First-principles data

Ba2Mg4GaSn3 [P-4m2] / SOGGA11 / D(E) averaged from about 0.4 eV below to about 0.4 eV above EF 0.355 states/eV per atom
ScZrTi2P2 [#107], As_P (next to 4 Sc, 4 Ti and 1 Zr), 1 in every 10 substituted / HSE12s / D(E) averaged from about 0.4 eV below to about 0.4 eV above EF 0.551 states/eV per atom